Calculated properties

| compound | functional | result |
|---|---|---|
| P4/mbm V3B2 (201) on P-4m2 InGaP2 (112) [zincblende (110)] | r2SCAN+rVV10 | smallest cross-interface atomic separation 1.96 Å; interface dipole 0.21 eV |
| Fd-3m Bi2Sn2O7(110) on C2/m SrBi2O4(100) | r2SCAN+rVV10 | work of separation 0.49 J m-2; smallest cross-interface atomic separation 2.11 Å; interface dipole 1.20 eV |